Simulation summary

- Si, (Zn$_{Si}$ + Sn$_{Si}$) complex, charge -1, spin 1/2, about C3v symmetry, nucleus: Si with 4 Si at 2.35 to 2.36 Å, 5.89 Å from the atom with the most spin, mean of 3 alike: HSE06 (remark: the isotropic part lacks core polarization) ²⁹Si isotropic hf coupling (A$_{xx}$ + A$_{yy}$ + A$_{zz}$)/3 -19.2 MHz, A$_{dip}$(²⁹Si) (A∥ = A$_{iso}$ + 2A_dip) -3.92 MHz